Calculated properties

According to GGA-PBEsol, one adsorbed Pd atom on an Ti(0001) substrate (remark: the program warned about an electronic state) has a nearest-neighbor Ti distance at the saddle point of the minimum-barrier hop of 2.46 Å, a vertical distance above the clean surface's outermost atom at the saddle of the minimum-barrier hop of 1.81 Å and an absolute Hirshfeld spin moment of the adatom at the saddle point of the easiest hop of 0.01 μB.